DFT results

We ran HSE06 (partly with r2SCAN force constants) + T-matrix and Boltzmann transport on Mo on Si's site in 3C-SiC (space group F-43m) (charge +2, no free-carrier scattering) (remark: the same calculation in r2SCAN missed its lab check on dopants that give free carriers; the defect's scattering is probably a little low; may not be converged in the phonon mesh; from a small supercell, whose images affect the defect strongly) and found that its lattice thermal conductivity at 300 K for a defect concentration of 1 × 10¹⁷ cm⁻³ is 538 W m⁻¹ K⁻¹, its lattice thermal conductivity at 300 K for a defect concentration of 1 × 10¹⁸ cm⁻³ is 511 W m⁻¹ K⁻¹, its lattice thermal conductivity κ$_{l}$ (300 K, 1e19 defects/cm³) is 399 W m⁻¹ K⁻¹ and its k$_{ph}$ (300 K, defect conc. 1e20 cm⁻³) is 206 W m⁻¹ K⁻¹.